Computed values

Ba-substituted perovskite SrTiO$_{3}$ (3 Ba on Sr sites per 4 formula units), lowest arrangement found, (001) film at +1% biaxial strain, space group Pmm2
functional: r2SCAN+rVV10
remark: not checked against measurements; for one orientation of the dopants
O-projected weight of the valence band edge: 0.99
normalised weight w_Ti at the conduction band edge: 0.92
normalised weight w_O at the conduction band edge: 0.06

rutile TiO2 with 1 B for Ti and 1 Ta for Ti in 8 formula units, lowest arrangement found, stress-free, space group P1
functional: r2SCAN+rVV10
remark: not checked against measurements
O-projected weight of the valence band edge: 0.97
normalised weight w_Ti at the conduction band edge: 0.90
normalised weight w_O at the conduction band edge: 0.06

anatase TiO$_{2}$:Sc,H (1 Sc replacing Ti, 1 interstitial H, 8-formula-unit cell), lowest-energy config. found, stress = 0, SG Cm
functional: r2SCAN+rVV10
remark: not checked against measurements
O-projected weight of the valence band edge: 0.97
normalised weight w_Ti at the conduction band edge: 0.97

Zr-substituted perovskite SrTiO$_{3}$ (1 Zr on Ti sites per 4 formula units), P4 film in (001) orientation, strained -2% along both in-plane directions
functional: r2SCAN+rVV10
remark: not checked against measurements; for one orientation of the dopants
O-projected weight of the valence band edge: 0.97
normalised weight w_Ti at the conduction band edge: 0.96

rutile cell of 8 TiO$_{2}$ formula units with 1 Ti replaced with Y and 1 Li inserted interstitially, lowest-energy config. found, stress σ = 0, s.g. P1
functional: r2SCAN+rVV10
remark: not checked against measurements
O-projected weight of the valence band edge: 0.97
normalised weight w_Ti at the conduction band edge: 0.95
normalised weight w_O at the conduction band edge: 0.05

Er-doped, O-deficient anatase TiO$_{2}$ (2 Er_Ti + 1 V_O in 12 f.u.), lowest-energy config. found, stress σ = 0, s.g. P1
functional: r2SCAN+rVV10
remark: not checked against measurements; 4f levels left out
O-projected weight of the valence band edge: 0.94
normalised weight w_Ti at the conduction band edge: 0.92
normalised weight w_O at the conduction band edge: 0.07

rutile TiO2 with 2 Sc for Ti and 2 Cl for O in 8 formula units, lowest arrangement found, stress-free, space group Imma
functional: r2SCAN+rVV10
remark: not checked against measurements
O-projected weight of the valence band edge: 0.53
Cl-projected weight of the valence band edge: 0.44
normalised weight w_Ti at the conduction band edge: 0.89
normalised weight w_O at the conduction band edge: 0.08

SrTiO$_{3}$ (perovskite, 8 f.u.) with 1 In-for-Ti and 1 Ta-for-Ti substitutions, lowest-energy config. found, stress σ = 0, s.g. P1
functional: r2SCAN+rVV10
remark: not checked against measurements; functionals give different space groups
O-projected weight of the valence band edge: 0.97
normalised weight w_Ti at the conduction band edge: 0.82
normalised weight w_Ta at the conduction band edge: 0.13